formula	space group	theory	remark	result
HfMoNiSi2	I-4m2	PET-OMat-S (machine-learned potential)	doubtful: the cell is unstable against strain in DFT	C11 59.24 GPa; C12 274.3 GPa; C13 156.5 GPa; C33 266.1 GPa; C44 57.82 GPa
ScPdPtZn	F-43m	HSE06	doubtful: the cell is unstable against strain in DFT	C11 129.3 GPa; C12 147.0 GPa; C44 62.97 GPa
Nb3Ru4Mo	P4/mmm	PET-OMat-S (machine-learned potential)	doubtful: the cell is unstable against strain in DFT	C11 179.1 GPa; C12 316.3 GPa; C13 182.1 GPa; C33 339.2 GPa; C44 62.31 GPa
Ti2TaLi	P4/mmm	PET-OMat-S (machine-learned potential)	doubtful: the cell is unstable against strain in DFT	C11 72.36 GPa; C12 76.37 GPa; C13 49.15 GPa; C33 56.45 GPa; C44 35.63 GPa
YNbSn	P4/nmm	PBEsol	doubtful: the cell is unstable against strain in DFT	C11 89.75 GPa; C12 132.1 GPa; C13 68.68 GPa; C33 174.9 GPa; C44 50.38 GPa
PbSiP2	I-42d	PET-OMAD-S (machine-learned potential)	doubtful: the cell is unstable against strain in DFT	C11 117.5 GPa; C12 64.28 GPa; C13 44.27 GPa; C33 43.26 GPa; C44 18.18 GPa
NiAu3In2	P-3m1	PET-OMat-S (machine-learned potential)	-	C11 125.3 GPa; C12 106.3 GPa; C13 74.47 GPa; C33 155.2 GPa; C44 3.14 GPa
Ba2NiPt2	P-3m1	PET-OMat-S (machine-learned potential)	-	C11 61.48 GPa; C12 16.63 GPa; C13 0.06 GPa; C33 0.07 GPa; C44 -0.09 GPa; highest phonon frequency at q = 0 for the cell used in the calculation 205.7 cm^-1